We ran RPBE on r2SCAN geometries on a tungsten interstitial (Wᵢ) in HfC (Fm3̄m, #225) (remark: not checked against measurements) and found that its W defect formation energy (reference: elemental bulk W) is 9.65 eV.
We ran RPBE on r2SCAN geometries on interstitial Zn in W (Pm-3n) (remark: not checked against measurements) and found that its Zn defect formation energy (reference: elemental bulk Zn) is 6.63 eV.
We ran RPBE on rescaled r2SCAN geometries on the V_Ta–B complex in Ta₂N (P3̄1m, #162) (vacancy creation plus B insertion beside 5 Ta and 2 N, B₂H₆ dissociating to supply B and give off H₂, removed Ta at the pure element's chemical potential) (remark: not checked against measurements; a site further from the vacancy may bind it more) and found that its dissolution energy neglecting zero-point vibrations is 2.49 eV and its zero-point-corrected dissolution energy (zero-point term from r²SCAN) is 2.18 eV.
We ran DFT (r2SCAN) on Mn replacing C in trigonal W$_2$C (P$\bar{3}$1m, no. 162) (energetically preferred site among the inequivalent ones) (remark: not checked against measurements) and found that its Mn impurity formation energy, referenced to bulk Mn and diamond is 3.90 eV.
When an excess Co atom in non-crystalline Ta₂O₅ (q = 0, ensemble mean over amorphous models, lowest-energy site in each) is calculated with r2SCAN+rVV10 on r2SCAN geometries (remark: not checked against measurements; a learned potential made the glass; charge or spin leaves the guest in some cells; an electronic state is unsure), the formation energy in the Co-rich limit (bulk Co reference) is 1.72 eV and the solution energy relative to a free cobalt atom is -3.18 eV.
We ran optB86b-vdW on r2SCAN geometries on V on Si's site in Ni3Si (Pm-3m) (remark: not checked against measurements) and found that its solution energy of V relative to bulk V and bulk Si is 0.86 eV.
When an extra Al atom in amorphous La2Hf2O7 (charge +1, Fermi level at mid-gap, mean over cells' lowest sites) is calculated with HSE06 on r2SCAN geometries (remark: not checked against measurements; a learned potential made the glass; charge or spin leaves the guest in some cells), the solution energy relative to a free aluminum atom is -4.02 eV.
When P trapped at a vacancy of W in WSi2 (I4/mmm) (P next to 7 Si and 1 W, including the vacancy's formation, P taken from PH3 with release of H2, removed W referred to the pure element) is calculated with PBEsol on rescaled r2SCAN geometries (remark: not checked against measurements; vacancy energies converge slowly with the cell's size in this crystal), the dissolution energy neglecting zero-point vibrations is 4.74 eV and the zero-point-corrected dissolution energy (zero-point term from r²SCAN) is 4.56 eV.